crystal	space group	case	theory	surface energy γ [J/m^2]
monoclinic Zr3Nb2N5 (100) surface	C2/m	slab thickness = 13.8 Å	DFT (PBEsol)	2.79